We ran LAK with a full core hole on r²SCAN geometries on an O atom (neighbours Zn at 1.96 Å (which has 4 O), Zn at 2.03 Å (4 O), In at 2.19 Å (6 O), In at 2.23 Å (6 O); 2.58 Å from the defect) at an O vacancy (charge +2; the missing O was bonded to 1 Ga and 2 Zn; nearest metals Zn at 2.2 Å, Ga at 2.5 Å, Zn at 2.8 Å, Ga at 3.1 Å and Ga at 3.5 Å) in glassy InGaZnO4 (1 eV broadening applied, energy calibrant: measured ZnO peak) (remark: such values missed their lab check; a learned potential made the glass) and found that its oxygen K-edge XAS onset (0.25 Mb cross-section threshold) is 531.65 eV, its center of gravity of the O K-edge absorption from 528 to 548 eV is 538.43 eV, its position of the 1st of 3 absorption peaks at the O K edge is 533.5 eV, its O K-edge XAS peak position (peak 2 of 3) is 538.3 eV and its photon energy at the 3rd of 3 O K-edge absorption maxima is 542.3 eV.